Computed values

Formula; Symmetry; Case; Method; Remark; Result; experiment
tetragonal ZrCuSiAs(100) surface; P4/nmm, no. 129; 9.1 Å thick; RPBE; -; work function 4.36 eV; -
Mn3Sn; P63/mmc; -; DFT (LDA); -; magnetic moment 1.25 μB per atom; -
low cristobalite (SiO2); -; (001) surface plane, 5.3 Å thick; Vashishta (force field); -; surface energy 0.33 J m-2; SiO2 (amorphous): mean surface energy = 0.26 J/m² (siloxane (Si-O-Si) surface)
monoclinic Mo3Al8; C2/m, no. 12; neutral missing Mo atom (12-fold site), cell size N_atoms = 33; r2SCAN+D3(BJ)-ATM; -; density of states within about 0.4 eV of the Fermi energy 0.209 states/eV per atom; -
rhombohedral MgScGaO4; R3m, no. 160; -; DFT-HSE06; -; calculated bandgap energy 4.97 eV; -
Nb2W2Se7Te; Cm; -; PBE+D3(BJ); -; average distance from Nb to its 6 nearest neighbors 2.599 Å; -
YRe2GeC; Cmcm; -; DFT-PBEsol; -; density of states within about 0.4 eV of the Fermi energy 0.537 states/eV per atom; -
orthorhombic HfWO5; Pmm2, no. 25; -; DFT-HSE06; -; "calculated largest energy gap near the Fermi level 0.939 eV; calculated electronic gap between occupied and empty levels 0.939 eV"; -
rhombohedral Sb2STe2; R3m, no. 160; -; SevenNet-0+D3(BJ) (machine-learned potential); -; formation energy -0.18 eV per atom; -
WS2; -; neutral antisite W on the S sublattice in a sheet, cell size N_atoms = 36; DFT-PBE; doubtful; conduction band minimum below the vacuum level 4.50 eV; -
hexagonal close-packed Ir; -; -; DFT-r2SCAN; -; "unit-cell parameter a 2.736 Å; c 4.430 Å"; -
niningerite (MgS); -; (001) surface plane, 15.5 Å thick; DFT-r2SCAN; -; calculated bandgap energy 3.46 eV; -